When a surface Ti atom (bonded to 5 N, and to Cl of the adsorbate; level with the adsorbate-free surface's top heavy atom; one of 5 alike) beside the adsorbed product of the step MoCl5 → MoCl4* + Cl* on clean TiN(100) (adsorbed at a surface density of 0.86 × 10¹⁴ per cm²) is calculated with RPBE ΔSCF on r2SCAN+rVV10 geometries (remark: its lab check passed, but had no case like this; its calibration, in a metal, may not carry over; the product may have lower forms), the titanium 2p3/2 electron binding energy below the Fermi level after calibration against a single experimental peak is 454.80 eV.
When a surface Ti atom (bonded to H and 8 Si, and to C and Ga of the adsorbate; 0.1 Å above the adsorbate-free surface's top heavy atom) beside intact adsorbed GaMe3 on clean C54-TiSi$_2$(001) (adsorbed at a surface density of 0.64 × 10¹⁴ per cm²) is calculated with PBEsol ΔSCF on r2SCAN+rVV10 geometries (remark: its lab check passed, but had no case like this; the thin slab distorts; the surface is metastable, as it has a lower form; its calibration, in a metal, may not carry over; at best metastable, as a reacted form is lower), the titanium 2p3/2 electron binding energy below the Fermi level after calibration against a single experimental peak is 453.98 eV.
When a Ti atom (bonded to 6 N at 1.74 to 2.55 Å; bonded to the added N; 0.3 Å outside the electrode's outer plane) at N on O's site (2.1 Å into the amorphous HfO2 from the electrode's outer plane) in a stack of amorphous HfO$_2$ capacitor with TiN(001) electrodes and 5.2 excess O atoms per nm² is calculated with LAK ΔSCF on r2SCAN geometries (remark: atoms' shifts narrowly missed their lab check; one small model of the interface; the stack has a lower, rebuilt form), the Ti 2p3/2 CEBE (zero at E$_F$, scale calibrated to one measured line) is 455.07 eV and the Ti 2p CLS vs. the average BE in the defect-free electrode interior is 0.14 eV.